Computed values

formula, case, functional, remark, initial-state O 1s binding-energy shift (relative to its element's mean in the defect-free film) [eV], initial-state O 1s binding-energy shift (relative to the same atom without the defect) [eV]
low-density a-InGaZnO₄ model with ρ = 5.24 g·cm⁻³, "O atom (bonded to 1 In, 1 Ga and 1 Zn; 3.27 Å from the defect) at interstitial H (charge +1; as a hydroxyl; nearest metals Ga at 2.4 Å, Zn at 2.7 Å, Zn at 2.9 Å, Zn at 2.9 Å and Ga at 3.1 Å)", r²SCAN, "not checked against measurements; a learned potential made the glass; without the cell's charged background, about 0.2 eV higher per unit of positive charge; with the core hole its sign may differ", -0.25, 0.07
amorphous In-Ga-Zn-O (In:Ga:Zn = 1:1:2), "O atom (bonded to 1 In, 2 Ga and 1 Zn; 2.87 Å from the defect) at interstitial H (charge -1; as a hydroxyl; nearest metals Ga at 2.5 Å, In at 2.7 Å, Ga at 2.8 Å, In at 3.0 Å and Zn at 3.1 Å)", r²SCAN, "not checked against measurements; a learned potential made the glass; the structure isn't a minimum in HSE06; metals trap two of the electrons, and in HSE06 such forms are almost never as stable as charge +1; includes a lasting rearrangement of the glass; without the cell's charged background, about 0.2 eV higher per unit of positive charge; with the core hole its sign may differ", 0.81, 0.21